Formula; Space group; Method; Resistivity at 300 K [μΩ cm]
C2 N2 Ta1 Ti3; I4/mmm, tetragonal; r2SCAN; 20.7
MgScTa; P3m1; r2SCAN; 52.6